RbScF2BrCl (I4/mmm) was studied in r2SCAN+D3(BJ), where its reciprocal of the direction-averaged inverse hole effective mass equals 1.556 m_e, its highest Gamma-point phonon wavenumber of the calculated cell equals 575.9 cm⁻¹ and its RbScF2Cl2–RbScF2Br2 mixing energy (P4/mmm endmembers as reference) equals 5.385 meV atom⁻¹.

YAgSe2 (No. 5) was studied in r2SCAN meta-GGA, where its reciprocal of the direction-averaged inverse hole effective mass equals 0.519 m_e.

Within r2SCAN meta-GGA, Al2Ga2As3Sb (Amm2) is found to have a reciprocal of the direction-averaged inverse hole effective mass of 0.176 m_e and a highest Gamma-point phonon wavenumber of the calculated cell of 367.6 cm⁻¹.

MgCdZn2O4 (No. 111) was studied in DFT (PBEsol), where its reciprocal of the direction-averaged inverse hole effective mass equals 0.481 m_e, its Voigt–Reuss–Hill shear modulus equals 32.52 GPa, its aggregate Young's modulus Y (VRH) equals 89.87 GPa, its elastic stiffness c11 equals 149.5 GPa and its elastic stiffness c12 equals 117.1 GPa.

Within DFT (PBEsol), BaCaBiF (P4/nmm) (remark: doubtful) is found to have a reciprocal of the direction-averaged inverse hole effective mass of 0.678 m_e.

NaLi2F3 (No. 139) was studied in DFT-LDA, where its reciprocal of the direction-averaged inverse hole effective mass equals 1.800 m_e.

Within DFT (PBEsol), Ba2PtSe (No. 166) is found to have a reciprocal of the direction-averaged inverse hole effective mass of 0.280 m_e, a Voigt–Reuss–Hill shear modulus of 20.53 GPa, an aggregate Young's modulus Y (VRH) of 52.89 GPa, an elastic stiffness c11 of 67.66 GPa and an elastic stiffness c12 of 24.45 GPa.

Within MN15-L, K2PbSeSO8 (No. 160) is found to have a reciprocal of the direction-averaged inverse hole effective mass of 2.720 m_e.